DFT results

r2SCAN on r2SCAN+rVV10 geometries predicts that a surface Mo atom (bonded to H and 10 Mo, and to 2 C and Ru of the adsorbate; 0.1 Å above the adsorbate-free surface's top heavy atom) beside intact adsorbed (benzene)(1,3-cyclohexadiene)ruthenium on Mo(110) (clean surface) (coverage 0.89 per nm²) (remark: partly dissociated, with a bond stretched by over 18%) has an atoms-in-molecules (AIM) charge on Mo in the ground state of 0.32 e and an atoms-in-molecules (AIM) charge on Mo with the core vacancy present and its charge counted of -0.13 e.